Computed values

Li4FeSbO6 in C2, #5
functional: r²SCAN+U
G: 66 GPa
Young's modulus E: 164 GPa

4H-gallium(II) selenide
functional: r²SCAN+D4
static k value: 8.8
expt.: GaSe (ε, P-6m2): static permittivity = 9.54 (in the basal plane, infrared reflectivity)

Ti3GaC4 in Pm-3m, #221
functional: DFT-PBEsol
average volume per atom: 10.1 Å^3/atom

CdP4 (cadmium tetraphosphide) in P4_12_12, #92
functional: r²SCAN+rVV10
net magnetization: 0.00 μB/atom

MgGa2SiN4 in I-42m, #121
functional: MPB, on r²SCAN with the gap of HSE06
smallest centre-to-centre separation of a waveguide pair at λ = 532 nm: 822 nm

SrNi4Cu8 in I4/mmm, #139
functional: anisotropic Eliashberg theory in r²SCAN
anisotropic Eliashberg T_c (r2SCAN, with any spin-orbit correction): 0.0 K

Ag2InGaO4 in P-3m1, #164
functional: ensemble Monte Carlo (on r²SCAN's valleys corrected by HSE06)
remark: still rising where the simulation ends
peak electron drift velocity: 2.29 10⁷ cm/s

Ir3Sn5 in P2_1/c, #14
functional: DFT-r2SCAN
average volume per atom: 20.7 Å^3/atom

TaRhP in Pnma, #62
functional: DFT-r2SCAN
net magnetization: 0.00 μB/atom

Ba2Zr7O16 in R-3, #148
functional: DFT-HSE06
net magnetization: 0.00 μB/atom

LaB3O6 in C2/c
functional: DFT-HSE06
net magnetization: 0.00 μB/atom

MgScAlO4 in R3m, #160
functional: DFT-HSE06
computed electronic band gap: 6.12 eV

LiInSiO4 olivine
functional: DFT-r2SCAN
E_f: -2.50 eV/atom

9M-barium iridate
functional: DFT (LDA)
TD-DFT reflectivity R at λ = 58.4 nm: 18.6 %
TD-DFT reflectivity R at λ = 30.4 nm: 1.72 %
TD-DFT optical penetration depth δ_p at λ = 58.4 nm: 4.5 nm
TD-DFT optical penetration depth δ_p at λ = 30.4 nm: 17.2 nm

(11-20)-oriented Lu6RhBi2 surface in P-62m, #189
functional: DFT-r2SCAN
surface energy σ: 0.96 J m-2

LaAg2Si2 in I4/mmm, #139
functional: DFT-r2SCAN
net magnetization: 0.00 μB/atom

BaBi2Nb2O9 (barium bismuth niobate) in Fmm2, #42
functional: DFT-HSE06
mass density: 7.26 g/cm³
energy relative to the most stable decomposition products: 2 meV/atom

YRuB2 in Pnma, pair: Ru Y
functional: a learned potential
ML-potential energy change for the most favourable interchange of two atoms (ML-relaxed cells, not DFT-relaxed): 3.58 eV
E(lowest other ordering) − E(crystal) from an ML potential (ML-relaxed cells without DFT relaxation, smallest cells only unless clearly negative in another): 206 meV/atom

MgMnTe2 in R-3m, #166
functional: DFT-r2SCAN
net magnetization: 0.00 μB/atom

wurtzite-stannite Li2CdGeS4
functional: HSE06, on the structure from r²SCAN, of the electrons alone, at long wavelengths
Δn (HSE06): 0.107
n (HSE06): 2.095

NiPdGe in P4/nmm
functional: r²SCAN with the coupling to phonons
r2SCAN electronic specific heat coefficient γ, including any spin-orbit correction: 1.25 mJ/(mol K²)

CaAg6Ge2 in P-3m1, (0001) surface
functional: r²SCAN+rVV10
surface energy σ: 1.06 J m-2

Y2Sc2Ge2O in I4/mmm
functional: DFT-r2SCAN
E_f: -1.65 eV/atom

Y3MnCo8 in R3m
functional: DFT-r2SCAN
ratio of the two largest principal plasma energies (smaller/larger): 1
solar-weighted absorptance of a planar surface: 39 %
visible light transmittance of a film 10 nm thick: 19 %
plasmonic FOM (−Re ε/Im ε) at 633 nm: 0.12
R at 633 nm: 59 %
reflectance difference between polarizations at 633 nm: 2 points